Simulation summary

compound; space group; theory; remark; result
Pt5 Rh1; P4/mmm; optB88-vdW; -; calculated band gap E_g 0.00 eV
rhombohedral LaGaO₃; R3̄c; DFT-PBEsol; -; "average ε_∞ 5.103; direction-averaged n(0) 2.259; refractive index difference n_e − n_o -0.061"
Ag1 N1 Sr6; C2/m; optB86b-vdW; doubtful: it includes the strain energy of another functional's geometry; heat of formation -0.27 eV per atom
As2 P1 Sb3 Sc6; C2/m; DFT-PBEsol; -; elastic-constant Debye temperature T_D 352.0 K